Calculated properties

compound & space group & experiment & method & shear modulus [GPa] & Young's modulus [GPa] & Poisson ratio & density [g/cm³] & hydrostatic bulk modulus [GPa] & universal anisotropy index \\
\hline
Sn$_{3}$As$_{4}$ & P$\bar{4}$3m, cubic & - & r2SCAN+rVV10 & 26.1 & 65.6 & 0.26 & 5.65 & 44.9 & 0.57 \\
Y$_{2}$MnRh$_{4}$P$_{3}$ & P$\bar{4}$m2, tetragonal & - & r2SCAN meta-GGA & 64.5 & 172 & 0.33 & 7.63 & 168 & 0.24 \\
MgPdTe & F$\bar{4}$3m, cubic & - & r2SCAN meta-GGA & 24.3 & 66.5 & 0.37 & 6.67 & 83.2 & 0.40 \\
YNiPt & Imma, orthorhombic & - & r2SCAN meta-GGA & 66.6 & 175 & 0.31 & 11.3 & 155 & 0.25 \\
LaRhPtAl$_{2}$ & P4/nmm, tetragonal & - & r2SCAN meta-GGA & 38.1 & 104 & 0.36 & 8.53 & 125 & 0.04 \\
TaCuGaAl & Pmmm, orthorhombic & - & r2SCAN meta-GGA & 93.3 & 234 & 0.25 & 9.72 & 159 & 0.06 \\
BaMgPd & P4/nmm, tetragonal & - & r2SCAN meta-GGA & 13.8 & 34.7 & 0.26 & 5.20 & 21.5 & 1.5 \\
Cr3Ge & Pm-3n & density 7.28 g/cm³ (cubic) & r2SCAN meta-GGA & 105 & 214 & 0.02 & 7.43 & 73.8 & 0.02 \\
CsCl-type HoCd & - & - & r2SCAN meta-GGA & 30.8 & 79.8 & 0.29 & 9.08 & 64.4 & 1.6 \\
Ca$_{3}$Ni & Pnma, orthorhombic & - & r2SCAN meta-GGA & 11.8 & 30.1 & 0.28 & 2.30 & 22.5 & 0.13 \\
Co$_{3}$RuS$_{8}$ & R$\bar{3}$, rhombohedral & - & r2SCAN meta-GGA & 80.6 & 200 & 0.24 & 5.16 & 128 & 0.19 \\
V$_{12}$AuGa$_{3}$ & Pmmm, orthorhombic & - & r2SCAN meta-GGA & 76.3 & 194 & 0.27 & 7.54 & 139 & 0.22 \\
HfNb$_{5}$ & Cmmm, orthorhombic & - & r2SCAN meta-GGA & 28.0 & 79.2 & 0.42 & 9.55 & 157 & 2.3 \\
SrHgO$_{2}$ & R$\bar{3}$m, rhombohedral & - & r2SCAN meta-GGA & 13.8 & 38.5 & 0.40 & 6.58 & 56.5 & 9.9 \\
Pt$_{2}$InSb & P$\bar{6}$m2, hexagonal & - & r2SCAN meta-GGA & 46.1 & 125 & 0.35 & 12.8 & 140 & 1.5 \\
Sr$_{4}$Ca$_{3}$Pt$_{2}$ & C2/m, monoclinic & - & r2SCAN meta-GGA & 8.4 & 22.3 & 0.33 & 4.25 & 20.7 & 1.3 \\
Ca$_{3}$Au$_{2}$Sn & P4/mmm, tetragonal & - & r2SCAN meta-GGA & 26.2 & 67.2 & 0.28 & 7.03 & 51.7 & 0.14 \\
Sr3SiP4 & Pnma & - & r2SCAN meta-GGA & 31.4 & 77.5 & 0.23 & 3.50 & 47.6 & 0.33 \\
V$_{2}$O$_{3}$(SeO$_{4}$)$_{2}$ & C2/c, monoclinic & - & r2SCAN meta-GGA & 27.0 & 65.0 & 0.20 & 3.70 & 30.2 & 1.5 \\
BaSn$_{3}$S$_{6}$ & P2$_{1}$/m, monoclinic & - & r2SCAN+rVV10 & 25.6 & 65.7 & 0.28 & 4.66 & 50.5 & 0.56 \\
In$_{3}$Sb & Pmmm, orthorhombic & - & r2SCAN+rVV10 & 9.8 & 27.4 & 0.39 & 7.27 & 42.3 & 1.2 \\
Ca$_{3}$Mg$_{3}$Zn$_{2}$ & P$\bar{6}$2m, hexagonal & - & r2SCAN meta-GGA & 13.4 & 35.4 & 0.32 & 2.50 & 32.2 & 1.1 \\
Ru$_{6}$Cu$_{3}$Sb$_{8}$ & P$\bar{3}$m1, trigonal & - & r2SCAN meta-GGA & 78.1 & 198 & 0.27 & 9.26 & 141 & 0.03 \\
La$_{2}$Au$_{3}$Al$_{4}$Si$_{2}$ & Cmmm, orthorhombic & - & r2SCAN meta-GGA & 54.2 & 139 & 0.28 & 7.69 & 105 & 0.10 \\